When a neutral Ga vacancy in CaAu2GaAl (P4/nmm) (30-atom cell) is calculated with DFT (r2SCAN), the mean outward shift of the defect site's first shell of neighbours is -0.123 Å and the largest shift of a host atom is 0.174 Å. When the In_P[0] defect (site 2 of 2) in ordered InP0.5Sb0.5 (P-3m1, trigonal) (cell size N_atoms = 36) is calculated with DFT (r2SCAN), the mean outward shift of the defect site's first shell of neighbours is 0.259 Å and the largest shift of a host atom is 0.259 Å. When the Vac_W[0] defect (14-fold site) in HfTa5W6 (C2/m, monoclinic) (cell size N_atoms = 24) is calculated with DFT (r2SCAN), the mean outward shift of the defect site's first shell of neighbours is -0.018 Å and the largest shift of a host atom is 0.144 Å. When the Vac_N[0] defect (site 3 of 3) in YSc3In2N6 (C2, monoclinic) (cell size N_atoms = 36) is calculated with DFT (r2SCAN), the mean outward shift of the defect site's first shell of neighbours is 0.039 Å and the largest shift of a host atom is 0.148 Å. When the Vac_Pt[0] defect (site 2 of 5) in Pt7Ag5 (Pmm2, orthorhombic) (cell size N_atoms = 36) is calculated with DFT (r2SCAN), the mean outward shift of the defect site's first shell of neighbours is -0.048 Å and the largest shift of a host atom is 0.093 Å. We ran DFT-PBEsol on the Ge_Si[0] defect (site 2 of 5) in GeSi5 (P6_3mc, hexagonal) (cell size N_atoms = 48) and found that its mean outward shift of the defect site's first shell of neighbours is 0.034 Å and its largest shift of a host atom is 0.044 Å. When the Vac_Se[0] defect (site 1 of 4) in ordered In0.25Ga0.75Se (Pmm2, orthorhombic) (cell size N_atoms = 32) is calculated with rVV10, the mean outward shift of the defect site's first shell of neighbours is 0.091 Å and the largest shift of a host atom is 0.550 Å. When a neutral Co-on-Ni antisite in Y2CoNiB2N2 (P-4m2) (32-atom cell) is calculated with DFT-PBEsol, the mean outward shift of the defect site's first shell of neighbours is -0.038 Å and the largest shift of a host atom is 0.039 Å. When a neutral O vacancy (site 3 of 3) in Ag2P2O7 (C2/m) (33-atom cell) is calculated with DFT (r2SCAN), the mean outward shift of the defect site's first shell of neighbours is -0.426 Å and the largest shift of a host atom is 1.258 Å. We ran DFT (r2SCAN) on a neutral Mo-on-Ru antisite (next to 3 Mo, 8 Ru and 1 W) in WMoRu6 (P-3m1) (48-atom cell) and found that its mean outward shift of the defect site's first shell of neighbours is 0.022 Å and its largest shift of a host atom is 0.110 Å. When the Ga_Se[0] defect (site 2 of 2) in Y4GaTeSe2 (P2/m, monoclinic) (cell size N_atoms = 32) is calculated with DFT (r2SCAN), the mean outward shift of the defect site's first shell of neighbours is -0.072 Å and the largest shift of a host atom is 0.095 Å. When the Vac_Cu[0] defect (site 1 of 3) in Ba2Cu4SnSb3 (P-4m2, tetragonal) (cell size N_atoms = 30) is calculated with DFT (r2SCAN), the mean outward shift of the defect site's first shell of neighbours is 0.061 Å and the largest shift of a host atom is 0.095 Å. We ran hybrid DFT (HSE06) on the Vac_O[0] defect (site 1 of 3) in La2Ti2O7 (C2/m, monoclinic) (cell size N_atoms = 33) and found that its mean outward shift of the defect site's first shell of neighbours is -0.112 Å and its largest shift of a host atom is 0.165 Å. We ran DFT (r2SCAN) on the Ga_Cu[0] defect in Ni3Cu2Ga (Cmmm, orthorhombic) (cell size N_atoms = 36) and found that its mean outward shift of the defect site's first shell of neighbours is 0.010 Å and its largest shift of a host atom is 0.074 Å. We ran r²SCAN+rVV10 on the Vac_Te[0] defect (site 5 of 5) in Ge3Sb2SeTe5 (Cm, monoclinic) (cell size N_atoms = 33) and found that its mean outward shift of the defect site's first shell of neighbours is 0.297 Å and its largest shift of a host atom is 0.308 Å. When the Vac_Se[0] defect (site 1 of 3) in Pb6Se5Te (Pmmm, orthorhombic) (cell size N_atoms = 24) is calculated with DFT (r2SCAN), the mean outward shift of the defect site's first shell of neighbours is -0.079 Å and the largest shift of a host atom is 0.132 Å. When the Vac_Bi[0] defect in PtPd9Bi2 (P4/mmm, tetragonal) (cell size N_atoms = 24) is calculated with DFT (r2SCAN), the mean outward shift of the defect site's first shell of neighbours is -0.049 Å and the largest shift of a host atom is 0.136 Å. We ran DFT (r2SCAN) on a neutral Ba vacancy (next to 4 Se and 2 Te) in Ba2SeTe (P4/mmm) (32-atom cell) and found that its mean outward shift of the defect site's first shell of neighbours is 0.142 Å and its largest shift of a host atom is 0.237 Å. When the Li_Na[0] defect in Na2LiRhH6 (P-3m1, trigonal) (cell size N_atoms = 60) is calculated with DFT (r2SCAN), the mean outward shift of the defect site's first shell of neighbours is -0.061 Å and the largest shift of a host atom is 0.095 Å. When the Vac_N[0] defect in In3NSb2 (I-4m2, tetragonal) (cell size N_atoms = 30) is calculated with DFT (r2SCAN), the mean outward shift of the defect site's first shell of neighbours is 0.167 Å and the largest shift of a host atom is 0.609 Å. When the Al_Ag[0] defect (next to 6 Ag, 1 Al and 7 Mg) in Mg3Ag4Al (R-3m, rhombohedral) (cell size N_atoms = 32) is calculated with DFT (r2SCAN) (remark: doubtful: the result may have an error that comes from the set-up or the analysis), the mean outward shift of the defect site's first shell of neighbours is 0.008 Å. We ran DFT (r2SCAN) on the Vac_Ba[0] defect in Ba2Cu4SnGe3 (P-4m2, tetragonal) (cell size N_atoms = 30) and found that its mean outward shift of the defect site's first shell of neighbours is -0.067 Å and its largest shift of a host atom is 0.217 Å. We ran DFT (r2SCAN) on the Rb_Au[0] defect in RbKAuP (Ama2, orthorhombic) (cell size N_atoms = 32) and found that its mean outward shift of the defect site's first shell of neighbours is 0.330 Å and its largest shift of a host atom is 0.418 Å. We ran DFT (r2SCAN) on the Vac_Au[0] defect in Ta3Au (P4/mmm, tetragonal) (cell size N_atoms = 32) and found that its mean outward shift of the defect site's first shell of neighbours is -0.058 Å and its largest shift of a host atom is 0.091 Å. When the Vac_Pr[0] defect in PrRu2Ge2 (I4/mmm, tetragonal) (cell size N_atoms = 25) is calculated with DFT-PBEsol, the mean outward shift of the defect site's first shell of neighbours is 0.007 Å and the largest shift of a host atom is 0.052 Å. When a neutral Ge-on-C antisite in Y3GeC (Cmcm) (30-atom cell) is calculated with DFT (r2SCAN), the mean outward shift of the defect site's first shell of neighbours is 0.225 Å and the largest shift of a host atom is 0.271 Å. When the Vac_Sn[0] defect (site 2 of 2) in Zr2Sn3S10 (P-3m1, trigonal) (cell size N_atoms = 45) is calculated with r²SCAN+D3(BJ), the mean outward shift of the defect site's first shell of neighbours is -0.230 Å and the largest shift of a host atom is 1.922 Å. We ran DFT (r2SCAN) on a neutral N vacancy (next to 2 Hf and 3 Zr) in Hf4Zr3N8 (C2/m) (30-atom cell) and found that its mean outward shift of the defect site's first shell of neighbours is 0.075 Å and its largest shift of a host atom is 0.118 Å. When the Vac_Ti[0] defect in Ti2Co4Al3 (P-3m1, trigonal) (cell size N_atoms = 36) is calculated with DFT-PBEsol, the mean outward shift of the defect site's first shell of neighbours is -0.011 Å and the largest shift of a host atom is 0.075 Å. When the Vac_Ru[0] defect in Sr2TiRuO6 (Fm-3m, cubic) (cell size N_atoms = 40) is calculated with DFT (r2SCAN), the mean outward shift of the defect site's first shell of neighbours is 0.113 Å and the largest shift of a host atom is 0.280 Å. We ran DFT-PBEsol on the Vac_Cd[0] defect (site 1 of 3) in ordered CdSe0.6Te0.4 (I-4m2, tetragonal) (cell size N_atoms = 30) and found that its mean outward shift of the defect site's first shell of neighbours is -0.444 Å and its largest shift of a host atom is 0.811 Å. We ran DFT (r2SCAN) on the Vac_Hf[0] defect (site 2 of 3) in Hf3Zr2CN4 (R3m, rhombohedral) (cell size N_atoms = 30) and found that its mean outward shift of the defect site's first shell of neighbours is 0.112 Å and its largest shift of a host atom is 0.130 Å.